{"formula": "phosphorus-doped oxide (PSG) with 1 P per 8 Si (Si32P4O74 cell)", "case": "reaction P=O + H2 → P(H)-OH of one molecule with one P=O bond, at one 1.45 Å bond picked for a low transition state, with the attacked P bonded to 4 O, and the double bond's O to 1 P, at the transition state", "xc": "r2SCAN+rVV10", "remark": "the glass is a bond-switching model; other bonds change too; the highest of 2 saddles; a higher saddle may lie on the way", "net atomic charge on the attacked P (Bader) [e]": 3.80, "Bader charge on the O atom of the double bond [e]": -1.40, "partial charge (Bader) on the attacking H of the molecule [e]": -0.56, "transferred-H Bader charge [e]": 0.49}